Calculated properties

Within HSE06 on r2SCAN+rVV10 geometries, zb-Al0.67Sc0.33N with 4.17% P on the anion sublattice (stress-free, one quasi-random Al32Sc16P2N46 cell) (remark: not checked against measurements) is found to have a valence-band-edge shift from the wurtzite phase, referenced to the anions of -0.27 eV and a conduction-band offset relative to the wurtzite phase, aligned at the anions of -0.46 eV.